Computed values

## interstitial nitrogen just below the aluminum-terminated (110) surface of Al3Ti, N adlayer at 10.0 at./nm² (7 at./cell), most weakly held atom buried at its energetically preferred site 2.15–5 Å down, rest of the layer still on the surface
r²SCAN+rVV10 on rescaled rev-vdW-DF2 geometries results
remark: the same calculation in rev-vdW-DF2 missed its lab check on pure metals; the layer reconstructs the surface, and other reconstructions may be lower; a whole plane shifted sideways, so it may depend on the slab's size; reference state: metastable, as a structure with a displaced host atom lies over 1 eV lower
energy relative to N on the surface: 0.17 eV

## Si-terminated hexagonal MoSi2(10-11) slab with N in a subsurface interstitial position, N adlayer at 5.6 at./nm² (4 at./cell), most weakly held atom buried at its energetically preferred site 2.15–4.3 Å down, rest of the layer still on the surface
RPBE on rescaled rev-vdW-DF2 geometries results
remark: the same calculation in rev-vdW-DF2 missed its lab check on pure metals; the layer reconstructs the surface, and other reconstructions may be lower; reference state: metastable, as a structure with another adatom moved lies lower
energy relative to N on the surface: 2.25 eV

## nitrogen interstitial in the subsurface region of Rh(100), N adlayer at 5.2 at./nm² (3 at./cell), most weakly held atom buried at its energetically preferred site 2.15–4.3 Å down, rest of the layer still on the surface
RPBE on rescaled rev-vdW-DF2 geometries results
remark: the same calculation in rev-vdW-DF2 missed its lab check on pure metals
energy relative to N on the surface: 2.03 eV

## subsurface interstitial N under the Si/Ti-terminated Ti5Si3(0001) surface, the most weakly bound atom of an adsorbed layer of 4.2 N atoms/nm² (2 per cell), with the others left on the surface, most stable site 2.15 to 4.3 Å deep
r²SCAN+rVV10 on rescaled rev-vdW-DF2 geometries results
remark: the same calculation in rev-vdW-DF2 missed its lab check on pure metals; the slab may have a lower magnetic state; reference state: metastable, as a structure with one of the layer's atoms under the surface lies lower
energy relative to N on the surface: -3.28 eV

## subsurface interstitial N under the stepped Ru(10-15) surface, the most weakly bound atom of an adsorbed layer of 4.9 N atoms/nm² (5 per cell), with the others left on the surface, most stable site up to 2.15 Å deep
RPBE on rescaled rev-vdW-DF2 geometries results
remark: the same calculation in rev-vdW-DF2 missed its lab check on pure metals
energy relative to N on the surface: 1.28 eV

## nitrogen interstitial in the subsurface region of tetragonal WSi2(112) (Si-terminated), 9.7 N/nm² adlayer (8 per cell), weakest-bound atom placed in its most stable position at most 2.15 Å beneath the surface, all others adsorbed
RPBE on rescaled rev-vdW-DF2 geometries results
remark: the same calculation in rev-vdW-DF2 missed its lab check on pure metals; the layer reconstructs the surface, and other reconstructions may be lower; reference state: metastable, as a structure with one of the layer's atoms under the surface lies lower
energy relative to N on the surface: 0.42 eV

## Co/Si-terminated CoSi(100) with N in a subsurface interstitial position, N: 1.3 at./nm², strongest-binding site 2.15–4.3 Å deep
rev-vdW-DF2 results
remark: this method missed its lab check on pure metals
energy relative to N on the surface: 2.20 eV

## interstitial nitrogen just below the silicon-terminated (021) surface of ZrSi2, axes c < a < b, the most weakly bound atom of an adsorbed layer of 4.9 N atoms/nm² (3 per cell), with the others left on the surface, most stable site up to 2.58 Å deep
RPBE on rescaled rev-vdW-DF2 geometries results
remark: the same calculation in rev-vdW-DF2 missed its lab check on pure metals
energy relative to N on the surface: 0.18 eV

## Ni/Si-terminated NiSi(010) with N in a subsurface interstitial position, with b < a < c, 10.4 N/nm² adsorbed layer (6 per cell), its most weakly bound atom at the lowest-energy site at depths up to 2.15 Å, the rest of the layer staying on the surface
r²SCAN+rVV10 on rescaled rev-vdW-DF2 geometries results
remark: the same calculation in rev-vdW-DF2 missed its lab check on pure metals; a host atom moved far off its site; metastable, as a structure with a displaced host atom lies lower
energy relative to N on the surface: 0.81 eV

## subsurface interstitial N under the Cu(111) surface, the most weakly bound atom of an adsorbed layer of 5.9 N atoms/nm² (3 per cell), with the others left on the surface, most stable site 2.15 to 4.3 Å deep
r²SCAN+rVV10 on rescaled rev-vdW-DF2 geometries results
remark: the same calculation in rev-vdW-DF2 missed its lab check on pure metals; this atom moved to a lower site on the surface, so it may no longer be the most weakly bound; a whole plane shifted sideways, so it may depend on the slab's size; reference state: metastable, as a structure with two adatoms bonded lies lower
energy relative to N on the surface: 0.54 eV